crystal, system, theory, remark, result
bare Mo(110), "(cyclopentadienyl)indium adsorbed on a full inhibitor layer of (dimethylamino)trimethylsilane (bound by SiMe3(NMe2) → SiC5H14N* + ½ H2; 2.0 per nm²), 1.54 nm² cell", r²SCAN+rVV10, it binds more strongly between the inhibitors, shortest distance from the molecule's C to an inhibitor's H 2.73 Å; height of the precursor's In above the undisturbed layer's top heavy atom 2.9 Å; net Bader charge of the adsorbed molecule 0.01 e
"HfO₂(-111) (monoclinic, hydroxylated, terminal OH 2.3/nm², bridging OH 2.3/nm²)", "reaction C4H9S* + H* → BuSH at a full inhibitor layer of butanethiol (bound by BuSH + OH* → C4H9S* + H2O; 3.8 per nm²), 1.31 nm² surface unit cell", HSE06-D3(BJ)//r²SCAN+rVV10, r2SCAN+rVV10 missed its lab check on layers' densities and losses, reaction energy (to the adsorbed products) 0.73 eV; reaction energy (to the separated products) 2.13 eV; desorption energy of the gaseous product 1.40 eV
a-SiO₂ (4.1 OH/nm²), "reaction O-[C5H10F3Si]* + MoCl5 → O-MoCl4* + [C5H10F3Si]Cl at a full inhibitor layer of (dimethylamino)dimethyl(3,3,3-trifluoropropyl)silane (bound by SiMe2(C2H4CF3)(NMe2) + H* → SiC5H10F3* + C2H7N; 2.1 per nm²), 1.45 nm² surface unit cell", rev-vdW-DF2//r²SCAN+rVV10, not checked against measurements; one patch of a glass that a learned potential made; the slab has a lower form, transition-state energy (relative to the separated reactants) 1.72 eV; activation barrier (from the adsorbed state) 2.23 eV; reaction energy (from the separated reactants to the adsorbed products) 0.41 eV; reaction energy (from the separated reactants to the separated products) 0.37 eV
bare Ru(0001) surface, "full inhibitor layer of butylsilane (bound by SiH3(nBu) → SiC4H10* + H2), 1.57 nm² supercell, coverage of 6.3 molecules/nm²", r²SCAN+rVV10, -, mean Bader charge of a molecule's largest adsorbed fragment 0.41 e
bare W(110) surface, "reaction [C6H6N]* + HfI4 → I* + [C6H6N]HfI3* at a full inhibitor layer of aniline (bound by aniline → C6H6N* + ½ H2; 2.7 per nm²), 1.48 nm² surface unit cell", rev-vdW-DF2//r²SCAN+rVV10, not checked against measurements, reaction energy (from the separated reactants to the adsorbed products) -1.32 eV
bare Rh(111) surface, "reaction [C4H9S]* + MoO2Cl2 → Cl* + [C4H9S]MoO2Cl at a full inhibitor layer of butanethiol (bound by BuSH → C4H9S* + ½ H2; 7.0 per nm²), less one molecule per cell,, 0.99 nm² surface unit cell", rev-vdW-DF2//r²SCAN+rVV10, not checked against measurements; its electronic state is in doubt; r2SCAN+rVV10's magnetism here may be an artefact; the reference layer relaxed to a lower form, reaction energy (from the separated reactants to the adsorbed products) 1.19 eV
amorphous MoO₃ with 4.1 OH/nm² (model of the native oxide on Mo), "reaction O-H* + HfCl4 → O-HfCl3* + HCl at a full inhibitor layer of bis(dimethylamino)dimethylsilane (bound by SiMe2(NMe2)2 + H* → SiC4H12N* + C2H7N; 2.0 per nm²), less one molecule per cell,, 1.46 nm² surface unit cell", r²SCAN+rVV10, not checked against measurements; an unconfirmed saddle; one patch of a glass that a learned potential made, "transition-state energy (relative to the separated reactants) -0.71 eV; activation barrier (from the adsorbed state) 0.47 eV; shift of the transition-state energy by the inhibitor (inhibited less uninhibited surface, each at its best site) -0.03 eV"
"TiN (100), bare", "H2 adsorbed on a full inhibitor layer of trichloro(propyl)silane (bound by Si(nPr)Cl3 → SiC3H7Cl2* + Cl*; 1.7 per nm²), 1.78 nm² surface unit cell", rev-vdW-DF2//r²SCAN+rVV10, r2SCAN+rVV10 missed its lab check on layers' densities and losses, molecular adsorption energy (negative if bound) -0.27 eV
amorphous Si₃N₄ surface with 4.3 NH₂ nm⁻² and 4.3 NH nm⁻², "bis(cyclopentadienyl)dihydridomolybdenum adsorbed on a full inhibitor layer of acetic acid (bound by AcOH + NH2* → C2H3O2* + NH3; 4.3 per nm²), 1.16 nm² slab cell, gas phase at 10 Pa", transition-state theory on rev-vdW-DF2//r²SCAN+rVV10, not checked against measurements; one patch of a glass that a learned potential made; the slab has a lower form; with estimated vibrations, "log10 of the equilibrium fractional coverage by the intact molecule, ignoring reactions (250 °C) -6.7"
bare Pt(111), "reaction C4H9S* + H2O → BuSH + OH* at a full inhibitor layer of butanethiol (bound by BuSH → C4H9S* + ½ H2; 5.4 per nm²), 1.67 nm² cell", optB88-vdW//r²SCAN+rVV10, r2SCAN+rVV10 missed its lab check on layers' densities and losses; the reference surface relaxed to a lower form, activation barrier (from the adsorbed state) 1.81 eV; transition-state energy (relative to the separated reactants) 1.59 eV; reaction energy (from the separated reactants to the adsorbed products) 1.56 eV; reaction energy (from the separated reactants to the separated products) 1.98 eV; desorption energy of the gaseous product 0.42 eV
bare Cu(111) surface, "reaction HfCl4 → HfCl3* + Cl* at a full inhibitor layer of hexafluoroacetylacetone (enol) (bound by Hhfac → C5HO2F6* + ½ H2; 2.7 per nm²), 1.48 nm² slab cell, gas phase at 10 Pa", transition-state theory on r²SCAN+rVV10, "not checked against measurements; from a constrained structure, not a true saddle; the inhibitors move aside, over an unknown barrier; the top may be a constrained point on the way into the layer; with estimated vibrations", "log10 of the net rate per site in s⁻¹, ignoring competing reactions (150 °C) -2.8; log10 of the net rate per site in s⁻¹, ignoring competing reactions (250 °C) -2.2; log10 of the net rate per site in s⁻¹, ignoring competing reactions (350 °C) -1.9"
"clean c-TaN(100), distorted", "reaction MoO2Cl2 → MoO2Cl* + Cl* at a full inhibitor layer of bis(dimethylamino)dimethylsilane (bound by SiMe2(NMe2)2 → SiC4H12N* + C2H6N*; 1.3 per nm²), less one molecule per cell,, 1.54 nm² slab cell, gas phase at 10 Pa", transition-state theory on optB88-vdW//r²SCAN+rVV10, not checked against measurements; its electronic state is in doubt; other bonds change too; the ideal slab's distortion is peculiar to this cell; with estimated vibrations, log10 of the reverse rate constant in s⁻¹ (400 °C) 3.4